Calculations on gaseous HfOI (name: iodooxohafnium) with ωB97M-V//ωB97X-D3(BJ) yield a Hf 6s AO contribution to the excess-electron MO (optimized anion) of 65 %, a Hf 5d AO contribution to the excess-electron MO (optimized anion) of 18 %, an I 5p AO contribution to the excess-electron MO (optimized anion) of 5 %, a proportion of the added electron's orbital lying outside the occupied shells of the free atoms at the optimized anion geometry of 9 % and a root-mean-square (RMS) radius of the orbital occupied by the extra electron in the geometry-optimized anion of 2.2 Å.